DFT results

amorphous SiO2 with 4.1 OH per nm², reaction C2H3O2* + NH3 → AcOH + NH2* at a full inhibitor layer of acetic acid (bound by AcOH + OH* → C2H3O2* + H2O; 3.4 per nm²), 1.45 nm² cell | HSE06-D3(BJ)//r2SCAN+rVV10 (remark: r2SCAN+rVV10 missed its lab check on layers' densities and losses; a higher saddle may lie on the way; one patch of a glass that a learned potential made; the slab has a lower form) | E$_{TS}$ − E$_{IS}$, with the adsorbed state as initial state (IS): 0.81 eV | ΔE‡ relative to the separated reactants: 0.32 eV